Simulation summary

At the LDA level, hexagonal B2NP [No. 187] shows a volume of 11.8 A^3/atom.

According to PBE, tetragonal LaTiO2Te [No. 123] has a volume of 18.9 A^3/atom.